r2SCAN meta-GGA gives Ta5GaSn2 [I4/mcm] a magnetic moment of 0.00 μB/atom.